First-principles data

compound, system, method, remark, shortest bond length Si-F [Å], longest bond length Si-F [Å], bond length Si-O (to the surface) [Å], height above the adsorbate-free surface's top heavy atom [Å]
"dehydrated amorphous SiO2 with strained, exposed Si sites and 1.4 free OH/nm²", "Si atom (in F3Si; bonded to 3 F, and to O of the surface) of reacted SiF4 (split into F3Si (on O) and F (on Si)), adsorbed at an areal density of 0.69/nm²", r2SCAN+rVV10, "one small patch, and a learned potential made the glass; the surface is metastable, as it has a lower form; other products may be lower", 1.56, 1.58, 1.57, -0.2